DFT results

* monoclinic Cu7Ag (C2/m, #12): r²SCAN elastic constant C46 -25.3 GPa
* double perovskite Sr2MnMoO6 (P21/c, #14): r²SCAN+U elastic constant C11 222 GPa, elastic constant C12 93.7 GPa, elastic constant C13 108 GPa, elastic constant C22 204 GPa, elastic constant C23 92.8 GPa, elastic constant C33 213 GPa
* hexagonal Hf5CuSb3 (P63/mcm, #193): r²SCAN elastic constant C11 241 GPa, elastic constant C12 88.9 GPa, elastic constant C13 65.4 GPa, elastic constant C33 271 GPa, elastic constant C44 59.3 GPa
* tetragonal HfTi4Ir5 (P4/mmm, #123): r²SCAN elastic constant C11 394 GPa, elastic constant C12 141 GPa, elastic constant C13 176 GPa, elastic constant C33 378 GPa, elastic constant C44 81.0 GPa, elastic constant C66 71.5 GPa